With r2SCAN+U shifted to the HSE06 gap, we obtain for Sn<sub>2</sub>VF<sub>6</sub> (space group P-3m1) an ordinary index n<sub>o</sub> at 589 nm (E ⊥ c) of 1.94 and a c-axis refractive index at 589 nm of 1.76.
With r2SCAN+U, we obtain for TlV2WO8 (space group C2/m) a net magnetic moment μ of 0.08 μ_B/atom.
With r2SCAN with spin–orbit coupling, we obtain for AuAsSe (space group P21/c) a hole-band spin splitting of 0.00 meV, a spin-splitting coefficient α<sub>VB</sub> of 0.00 eV Å, a conduction-band spin splitting of 0.00 meV and a coefficient α of the linear-in-k spin splitting in the conduction band of 0.00 eV Å.
Calculations on La<sub>3</sub>Ni<sub>2</sub>Ge<sub>7</sub> (space group Cmmm) with r2SCAN yield an unscreened Drude plasma frequency ħω_p of 3.40 eV, a lowest principal unscreened plasma frequency of 2.27 eV, a lowest plasmon energy ħω_pl of 14.93 eV, a −ε<sub>1</sub>/ε<sub>2</sub> at 633 nm of 0.22, a solar absorptance α<sub>s</sub> (opaque) of 39 % and a luminous transmittance of a 10 nm thick film of 24 %.
Calculations on Pt<sub>3</sub>AlO<sub>8</sub> (space group R-3m) with r2SCAN+rVV10 (remark: metallic, and in good metals electrons carry most of the heat) yield a B/G ratio of 1.83, a P-wave velocity V<sub>P</sub> of 4.11 km s⁻¹, a transverse sound velocity of 2.31 km s⁻¹, a v<sub>m</sub> of 2.57 km s⁻¹, a Debye temperature (Θ<sub>D</sub>) of 341 K and a glass limit of κ<sub>lat</sub> of 0.96 W/m-K.
With r2SCAN, we obtain for TaV6W5 (space group Immm) a 5d orbital population per Ta atom (occupied states) of 4.1, an occupied Ta 5d band centre relative to E<sub>F</sub> of -1.99 eV, a 3d orbital population per V atom (occupied states) of 3.9, an occupied V 3d band centre relative to E<sub>F</sub> of -1.55 eV, a 5d orbital population per W atom (occupied states) of 5.1 and an occupied W 5d band centre relative to E<sub>F</sub> of -2.16 eV.
With r2SCAN, we obtain for CaPd<sub>2</sub>As<sub>2</sub> (space group I4/mmm) a lightness (L*) of 75, an a* of 3, a CIE 1976 b* coordinate of 6 and a C* (CIELAB color) of 6.
Calculations on Tl2SrO4 (space group Pnma) with r2SCAN yield an EFG tensor eigenvalue V<sub>zz</sub> for Sr of 1.92 ×10²¹ V/m², a Sr quadrupolar asymmetry parameter η<sub>Q</sub> of 0.07, a Sr quadrupolar coupling magnitude of 14.2 MHz and a highest NQR transition frequency for Sr of 2.36 MHz.